When a C atom (in C3H5O2; bonded to 2 H and 2 C) of reacted EtCOOH (split into C3H5O2 (on Hf) and H (on O)) on bare monoclinic HfO2(-111) (coverage 0.76 per nm²) is calculated with HSE06 ΔSCF on r2SCAN+rVV10 geometries (remark: not checked against measurements; other products may be lower), the core-level C 1s binding-energy shift (relative to C bonded to 2 H and 2 C in gaseous EtCOOH) is -0.93 eV.